| compound | system | method | remark | IR band intensity per simulation cell (sum over both field directions parallel to the surface) [km/mol] |
|---|---|---|---|---|
| hydroxylated monoclinic HfO2(001), with 7.6 bridging OH per nm² | band of the O-H stretch of OH bonded to two Hf (one mode per cell) at the reacting site before the step O-H* + O-MoO2Cl* → (O)2MoO2* + HCl (earlier: MoO2Cl2 binds at O-H and loses Cl as HCl), 1.1 nm² cell | PBEsol | not checked against measurements; rough, from few k-points | 8.8 |